Calculations on Ag2AlGaTe4 (I-4) with PET-MAD-S 1.6 (machine-learned potential) yield an average volume per atom of 30.7 Å3/atom.

With PET-MAD-S 1.6 (machine-learned potential), we obtain for GaAlAsSb (R3m) (remark: without LO-TO splitting) a highest phonon wavenumber at q = 0 (without LO–TO splitting) of 328 1/cm.

With WC, we obtain for VCrB₇C (Pm) (+2.25% biaxial strain in the (001) plane, other dimensions held) a theoretical band gap of 0.00 eV.

Calculations on Sn₂SiC (P6̄m2) with r2SCAN+rVV10 yield a ρ of 4.584 g/cm3, an average nearest-neighbour interatomic distance of 2.324 Å, a lattice parameter a of 4.024 Å, a unit-cell edge length c of 7.168 Å and a mean Sn-site bond distance (CN = 3) of 2.324 Å.

Calculations on the lithium manganese gallium oxide Li₂Mn₃GaO₈ (R3̄m) with HSE06 yield a theoretical band gap of 0.00 eV.

With MACE-MPA-0 (machine-learned potential), we obtain for AlTaO4 (I-4m2) a modulus of rigidity (Hill average) of 72.39 GPa, a Young's modulus (Voigt–Reuss–Hill average) of 190.9 GPa, a c11 of 354.9 GPa, a c12 of 122.3 GPa, a c13 of 126.9 GPa and a c33 of 190.3 GPa.

Calculations on Hg₂SbBr (R3m) with LDA yield an average volume per atom of 33.7 Å3/atom.

With PBEsol, we obtain for YScN2 (P4/mmm) (+1% uniaxial strain along [110]) an E(ε) − E(0) of 1.264 meV per atom and an axial stress under uniaxial loading (tensile positive) of 3.123 GPa.

Calculations on the tantalum niobium nitride TaNbN₂ (P6̄) (-0.5% biaxial strain in the (0001) plane) with PBEsol yield a theoretical band gap of 0.00 eV.

With PBE, we obtain for TlInAsBr (Fmmm) (-1.5% biaxial strain in the (001) plane) a near-Fermi-level density of states (DOS, window half-width ≈ 0.2 eV) of 0.171 states/eV per atom, an E(ε) − E(0) of 2.127 meV per atom and a mean in-plane stress σ∥ (positive = tensile) of -0.720 GPa.

With PBEsol, we obtain for the potassium chloride KCl a theoretical band gap of 5.11 eV. In the lab, it shows a band gap of 8.5 eV (rock-salt, approximate).

With PBEsol, we obtain for Li₃V₃S₅Se (Cm) (+1.5% biaxial strain in the (001) plane) a longest S–neighbour distance in the first coordination sphere of 2.663 Å and a perpendicular strain ε⊥ along the (001) normal of -1.282 %.

With HSE06, we obtain for wurtzite CrSe a magnetic moment per atom of 2.00 μB/atom.

Calculations on the potassium copper selenide K₅CuSe₃ (P6̄2m) (on the lattice of K5NaSe3) with HSE06 yield a theoretical minimum vertical band gap of 1.630 eV.

With PET-MAD-S 1.6+D3(BJ) (machine-learned potential), we obtain for In₃PAsSb (Imm2) a minimum optical phonon frequency ω_min at the Γ point (imaginary modes negative) of 45.96 1/cm.

With r2SCAN+D3(BJ), we obtain for the hafnium platinum selenide HfPtSe₄ (C2/m) (-2.4% biaxial strain in the (100) plane) an average volume per atom of 22.9 Å3/atom.

With PET-OMat-S (machine-learned potential), we obtain for Y2MnAlO6 (R-3) (remark: without LO-TO splitting) a highest phonon wavenumber at q = 0 (without LO–TO splitting) of 667 1/cm.

Calculations on the zinc hafnium oxide ZnHfO₃ (R3c) with HSE06@PBE yield a theoretical band gap of 5.42 eV.

Calculations on the sodium rubidium hydride NaRb₃H₄ (Pmmm) (+1% uniaxial strain along [010]) with HSE06@PBE yield a theoretical band gap of 3.33 eV.

Calculations on the titanium tungsten oxide TiWO₅ (I4mm) (on the lattice of SnWO5) with LDA yield a theoretical band gap of 0.49 eV.

With PBE, we obtain for the hafnium titanium nitride HfTi₂N₃ (C2/m) (+3% biaxial strain in the (001) plane) a near-Fermi-level density of states (DOS, window half-width ≈ 0.4 eV) of 0.420 states/eV per atom, an E(ε) − E(0) of 28.41 meV per atom and a mean in-plane stress σ∥ (positive = tensile) of 13.97 GPa.

With PBE, we obtain for Ti4PtSi3 (Pm) an average volume per atom of 15.7 Å3/atom.

Calculations on a sheet of ZrTe2 (+1% uniaxial strain along a shortest lattice vector, other dimensions held) with MS2 yield a near-Fermi-level density of states (DOS, window half-width ≈ 0.2 eV) of 0.260 states/eV per atom.

Calculations on tetragonal BaTiO₃ (at 4 GPa) with GW (G₀W₀@PBE) yield a theoretical band gap of 3.26 eV. Experiment gives BaTiO3 (P4mm) a band gap of 3.3 eV (n-type).

With PBE+D3(BJ), we obtain for In2Ga6Te3Se5 (P3m1) an average volume per atom of 27.7 Å3/atom.

Calculations on Mo₂Si₃Ge (Amm2) with AM05 yield an E_f of -0.54 eV atom⁻¹.

Calculations on the yttrium manganese oxide Y₂MnO₄ (Cmce) with PBE+U yield an E_f of -3.23 eV atom⁻¹.

Calculations on fcc La (Fm3̄m) with r2SCAN yield a bulk modulus K of 22 GPa. When it is measured, the bulk modulus is 24.8 GPa (fcc).

Calculations on Sn₂CGe (P3m1) with PET-OMat-S (machine-learned potential) yield an E_f of 0.64 eV atom⁻¹.

With PET-MAD-S 1.6 (machine-learned potential), we obtain for Pb₃CdSeTe₃ (Amm2) an E_f of -0.53 eV atom⁻¹.

Calculations on Ga₇P₅As₂ (R3m) (+3% biaxial strain in the (10-10) plane) with revPBE+D3 yield an average volume per atom of 22.6 Å3/atom.

Calculations on TiGeO4 (Pnc2) (on the lattice of SnGeO4) with PBE yield a minimum optical phonon frequency ω_min at the Γ point (imaginary modes negative) of 95.44 1/cm, a ⟨ε∞⟩ of 6.422 and a zero-frequency electronic refractive index (directional average) of 2.534.